At the r²SCAN level, the Mn–Be complex (Mn_Ga–Be_i) in hexagonal gallium nitride (charge +2, Cs symmetry, local vibrational mode: the 5th highest of 7, in a phonon gap) shows a lower of the kinetic energy distribution (KED) fractions for the 2 gallium atoms 2.27 Å from the defect's beryllium of 0.03 and a tilt of the defect Be atom's oscillation direction away from the c-axis of 4 deg.
At the r²SCAN level, Al on Y's site next to F on O's site in cubic Y2O3 (space group Ia-3) (charge -1, C1 symmetry, local vibrational mode: the 2nd highest of 2) (remark: the structure may be metastable in r2SCAN; may lie within the host's longitudinal optical band) shows a modal KE fraction (O neighbour, 1.82 Å from defect Al) of 0.31, a KE(defect Al)/KE(mode) of 0.20, a modal KE fraction (O neighbour, 1.83 Å from defect Al) of 0.09, a mode KE fraction on one nearby O of 0.07, a modal KE fraction (O neighbour, 1.86 Å from defect Al) of 0.06 and an angle between ⟨110⟩ and the displacement of the defect Al atom of 18 deg.
At the r²SCAN level, B on Si's site next to Ti on Hf's site in HfSiO4 (space group I41/amd) (charge -1, C2v symmetry, local vibrational mode: the 2nd highest of 4, in a phonon gap) shows a KE(defect B)/KE(mode) of 0.48, a kinetic energy distribution (KED) fraction for the more strongly contributing of 2 O atoms located 1.52 Å from the defect B of 0.08, a fraction of the mode's kinetic energy on an O atom 1.52 Å from the defect's B (smaller fraction of 2 such atoms) of 0.08, a normalised kinetic energy distribution (KED) weight of the O atom contributing more to the mode out of 2 nearby of 0.07, a fraction of the mode's kinetic energy on a nearby O atom (smaller contribution of 2 such atoms) of 0.06 and a kinetic energy distribution (KED) fraction for the more strongly contributing of 2 O atoms located 1.48 Å from the defect B of 0.02.
According to r²SCAN, the C–vacancy complex (C_As–V_As) in zinc-blende aluminum arsenide (space group F-43m) (charge 0, Cs symmetry, local vibrational mode: the 6th highest of 11 found about its light atoms, mostly of atoms other than the defect's C, in a phonon gap) (remark: the defect has a further local mode, which wasn't calculated) has a mode KE fraction on one nearby Al of 0.33, a fraction of the mode's kinetic energy on an Al atom 2.04 Å from the defect's C (largest fraction among 3 such atoms) of 0.17, a KE(Al)/KE(mode) for Al at 2.04 Å from defect C (2nd highest ratio of 3 such atoms) of 0.12 and a mode kinetic energy fraction on Al at 2.04 Å from the defect C atom (3rd highest value among 3 such neighbors) of 0.03.
At the r²SCAN level, the N–Si complex (N_O–Si_In) in bixbyite indium oxide (space group Ia-3) (charge +4, C1 symmetry, local vibrational mode: the 5th highest of 6 found about its light atoms) (remark: the defect has a further local mode, which wasn't calculated) shows a KE(defect N)/KE(mode) of 0.49, a modal KE fraction (O neighbour, 1.44 Å from defect N) of 0.35, a KE(defect Si)/KE(mode) of 0.05, a modal KE fraction (O neighbour, 1.49 Å from defect N) of 0.03, a modal KE fraction (O neighbour, 1.64 Å from defect Si) of 0.03 and an angle between ⟨100⟩ and the displacement of the defect N atom of 16 deg.
According to r²SCAN, the F–O complex (F_i–O_i) in zinc-blende Si0.5Ge0.5 (an ordered alloy, charge +1, Cs symmetry, local vibrational mode: the 5th highest of 5, in a phonon gap) has a kinetic energy fraction of the mode localized on a Ge neighbor at 2.12 Å from the defect F of 0.02 and an angle between ⟨100⟩ and the displacement of the defect O atom of 27 deg.
At the r²SCAN level, In on Ge's site next to interstitial F in diamond-cubic Ge (space group Fd-3m) (at the measured lattice, charge 0, C1 but nearly Cs symmetry, local vibrational mode: the highest of 2, mainly a stretch of Ge-F) (remark: the cell may be too small) shows a KE(defect F)/KE(mode) of 0.89, a kinetic energy fraction of the mode localized on a Ge neighbor at 1.85 Å from the defect F of 0.10 and an angle between ⟨111⟩ and the displacement of the defect F atom of 10 deg.
At the r²SCAN level, the B–Sc complex (B_Mg–Sc_Mg) in rock-salt magnesium oxide (charge +2, Cs symmetry, local vibrational mode: the highest of 4) shows a KE(defect B)/KE(mode) of 0.74, a kinetic energy distribution (KED) fraction for the more strongly contributing of 2 O atoms located 1.41 Å from the defect B of 0.12, a fraction of the mode's kinetic energy on an O atom 1.41 Å from the defect's B (smaller fraction of 2 such atoms) of 0.10 and an angle between ⟨110⟩ and the displacement of the defect B atom of 7 deg.
According to r²SCAN, the O–Si complex (O_P–Si_Ga) in zinc-blende gallium phosphide (charge 0, Cs symmetry, local vibrational mode: the 2nd highest of 6, an asymmetric P-Si-P stretch) has a KE(defect Si)/KE(mode) of 0.60, a mode KE fraction on one P at 2.27 Å from defect Si (higher of 2 values) of 0.18, a lower of the kinetic energy distribution (KED) fractions for the 2 phosphorus atoms 2.27 Å from the defect's silicon of 0.18 and an angle between ⟨110⟩ and the displacement of the defect Si atom of 0 deg.
According to r²SCAN, the N–vacancy complex (N_S–V_S) in 2H-molybdenum disulfide (space group P6_3/mmc) (2H polytype, at the measured lattice, charge 0, Cs but nearly C3v symmetry, local vibrational mode: the highest of 3) has a KE(defect N)/KE(mode) of 0.93, a mode KE fraction on one Mo at 1.93 Å from defect N (higher of 2 values) of 0.04, a lower of the kinetic energy distribution (KED) fractions for the 2 molybdenum atoms 1.93 Å from the defect's nitrogen of 0.03 and a tilt of the defect N atom's oscillation direction away from the c-axis of 90 deg.
At the r²SCAN level, P on Si's site next to a vacancy of Si in ZrSiO4 (space group I41/amd) (charge -3, Cs symmetry, local vibrational mode: the only one) (remark: may lie within the host's longitudinal optical band) shows a KE(defect P)/KE(mode) of 0.30, a fraction of the mode's kinetic energy on an O atom 1.53 Å from the defect's P (largest fraction among 3 such atoms) of 0.14, a KE(O)/KE(mode) for O at 1.53 Å from defect P (2nd highest ratio of 3 such atoms) of 0.12, a mode kinetic energy fraction on O at 1.53 Å from the defect P atom (3rd highest value among 3 such neighbors) of 0.12, a modal KE fraction (O neighbour, 1.54 Å from defect P) of 0.07 and a tilt of the defect P atom's oscillation direction away from the c-axis of 6 deg.